First-principles data

Crystal	Symmetry	Theory	Result
Al5Be2Si2As9	C222, No. 21	HSE06 hybrid DFT	calculated lowest direct bandgap 1.68 eV; calculated energy gap including spin-orbit interaction 1.57 eV; density ρ 3.86 g cm⁻³; energy relative to competing phases 22 meV atom⁻¹
BiSr2LiSe	P4/nmm, No. 129	r2SCAN meta-GGA	calculated lowest direct bandgap 0.61 eV
BeZn3Te4	R3m, No. 160	HSE06 hybrid DFT	calculated lowest direct bandgap 2.66 eV
potassium metagallate	R-3m, No. 166	r2SCAN+rVV10	calculated lowest direct bandgap 4.24 eV
TlSc3B4O12	R32, No. 155	HSE06 hybrid DFT	calculated lowest direct bandgap 2.89 eV
Ba4P2S	Cc, No. 9	HSE06 hybrid DFT	calculated lowest direct bandgap 1.84 eV
cubic hafnium vanadate	Pa-3, No. 205	HSE06 hybrid DFT	calculated lowest direct bandgap 4.28 eV; density ρ 3.74 g cm⁻³; energy relative to competing phases -81 meV atom⁻¹
AlSCl	P-3m1, No. 164	HSE06 hybrid DFT	calculated lowest direct bandgap 4.85 eV